DFT (r2SCAN) run on ThBaRb2S4 (P2/m) finished: electron effective mass = 0.75 mₑ